DFT results

r2SCAN+U gives MnCrO4 [C2/m] a conduction-band density-of-states effective mass of 3.9 mₑ, an electron effective density of states (Nc) at room temperature of 1.9e+20 per cm³, an energy difference from the first conduction band to the next with the same spin of 0.02 eV, a mh* of 3.6 mₑ, a hole density-of-states effective mass of 4.6 mₑ and a VB effective density of states at room temperature of 2.5e+20 per cm³.
HSE06 gives tetragonal MnIrO4 [I41md, tetragonal] a calculated single-spin-channel band gap of 2.40 eV.
r2SCAN predicts that monoclinic Mg3Au2Ga4 [C2/m, monoclinic] has a hyperbolic spectral bandwidth Δ(ħω) of 0.00 eV and a mean ε2 over 800–2500 nm (interband only, no Drude term) of 45.
r2SCAN+rVV10 predicts that tetragonal Sr4Bi2S [I4/mmm, tetragonal] has an E above hull of 77 meV atom⁻¹, a cohesive energy of the solid of 3.71 eV atom⁻¹, a density of 5.07 g/cc and a formation energy per atom including spin-orbit coupling of -1.412 eV atom⁻¹.
HSE06 predicts that orthorhombic NaPa2UO8 [F222, orthorhombic] has a calculated energy gap of 3.0 eV.
r2SCAN+rVV10 predicts that CrTi3Te8 [R-3m] has a total magnetic moment per atom of 0.0 μB/atom.
r2SCAN+rVV10 predicts that BaMgBr4 [I41/a] has an E above hull of 49 meV atom⁻¹, a cohesive energy of the solid of 3.75 eV atom⁻¹ and a density of 4.01 g/cc.
r2SCAN gives Cu2ScO4 [C2/c] an effective mass of electrons of 1.60 mₑ.
HSE06 predicts that YWO4Br [P-1] has a calculated energy gap of 3.8 eV.
r2SCAN predicts that cubic CrZn6 [Fm-3m, cubic] has an electric field gradient (EFG) Vzz at chromium nuclei of -0.38 ×10²¹ V/m², an EFG asymmetry parameter η at the Cr site of 0.00, an abs(CQ) for Cr of 1.37 MHz, a highest zero-field quadrupole resonance frequency of the Cr nuclei of 0.684 MHz, an electric field gradient (EFG) Vzz at zinc nuclei of -7.50 ×10²¹ V/m² and an EFG asymmetry parameter η at the Zn site of 0.48.
r2SCAN predicts that tetragonal RhSnSbO6 [P42nm, tetragonal] has an electric field gradient (EFG) Vzz at rhodium nuclei of 4.67 ×10²¹ V/m², an EFG asymmetry parameter η at the Rh site of 0.60, an electric field gradient (EFG) Vzz at tin nuclei of 5.36 ×10²¹ V/m², an EFG asymmetry parameter η at the Sn site of 0.95, an electric field gradient (EFG) Vzz at antimony nuclei of -5.01 ×10²¹ V/m² and an EFG asymmetry parameter η at the Sb site of 0.71.
HSE06 gives monoclinic C6H3F3 [C2/c, monoclinic] a calculated smallest direct band-gap energy Eg,dir of 5.63 eV and a calculated Eg^SOC of 5.54 eV.
r2SCAN+U predicts that tetragonal CaMg30NiO32 [P4/mmm, tetragonal] has a conduction-band density-of-states effective mass of 10 mₑ, an electron effective density of states (Nc) at room temperature of 8.5e+20 per cm³, an energy difference from the first conduction band to the next with the same spin of 0.04 eV, an energy of the opposite-spin conduction band minimum above the CBM of 0.76 eV, a mh* of 8.6 mₑ and a hole density-of-states effective mass of 4.3 mₑ.
r2SCAN gives hexagonal Mg4Ir2AlSi [P-6m2, hexagonal] a calculated Eg^SOC of 0.00 eV.
r2SCAN predicts that C12H14N2O4S [Pc] has a non-SOC r2SCAN band gap of 3.04 eV.
r2SCAN gives orthorhombic TiCu6Al6 [Immm, orthorhombic] a shear modulus G of 84.8 GPa, a modulus of elasticity of 210 GPa, a Poisson's ratio ν of 0.24, a density of 5.58 g/cc, a modulus of hydrostatic compression of 135 GPa and an AU of 0.11.
r2SCAN predicts that tetragonal Hf3AuIn2 [P4/mmm, tetragonal] has a formation energy of -0.3 eV atom⁻¹.
r2SCAN gives tetragonal HfTiRh2 [P4/mmm, tetragonal] a number of electrons in occupied 5d states per Hf atom of 2.9, an occupied Hf 5d band center relative to the Fermi level of -2.66 eV, a number of electrons in occupied 3d states per Ti atom of 2.7, an occupied Ti 3d band center relative to the Fermi level of -2.85 eV, a number of electrons in occupied 4d states per Rh atom of 8.3 and an occupied Rh 4d band center relative to the Fermi level of -3.34 eV.
r2SCAN predicts that orthorhombic Sc3HfRh2 [Pmc21, orthorhombic] has a bare Drude plasma energy of 2.14 eV, a minimum unscreened plasma energy over polarizations of 1.47 eV, a lowest plasmon energy of 13.11 eV, a solar-weighted absorptance of an optically thick sample of 47 %, a daylight transmittance of a 10 nm film of 26 % and a hyperbolic spectral bandwidth Δ(ħω) of 0.00 eV.
r2SCAN+U predicts that orthorhombic Cr3O8 [Pnnm, orthorhombic] has a conduction-band density-of-states effective mass of 5.4 mₑ, an electron effective density of states (Nc) at room temperature of 3.2e+20 per cm³, an energy difference from the first conduction band to the next with the same spin of 0.00 eV, an energy of the opposite-spin conduction band minimum above the CBM of 0.93 eV, a mh* of 2.2 mₑ and a hole density-of-states effective mass of 2.2 mₑ.
r2SCAN+rVV10 predicts that Ra2SbI [R-3m] has a mean atoms-in-molecules (AIM) charge on Ra of 1.38 e, a mean atoms-in-molecules (AIM) charge on Sb of -1.90 e and a mean atoms-in-molecules (AIM) charge on I of -0.86 e.
r2SCAN shifted to the HSE06 gap + SOC predicts that tetragonal Pb2IBrF2 [P4mm, tetragonal] has a n(0) of 2.36, an electronic part of the relative permittivity (εel) of 5.58, a refractive index at a wavelength of 589 nm of 2.52, a long-wavelength Δn of 0.233, a birefringence at a wavelength of 589 nm of 0.296 and an optical absorption edge at 1 μm⁻¹ (direct transitions only) of 3.10 eV.
r2SCAN predicts that orthorhombic LiPmGeO4 [Pbcn, orthorhombic] has an effective mass of electrons of 0.49 mₑ.
r2SCAN predicts that tetragonal Nb2FePt [P4/mmm, tetragonal] has a DOS at EF with SOC of 0.67 per eV per atom and a cohesion energy calculated with SO coupling of 5.87 eV atom⁻¹.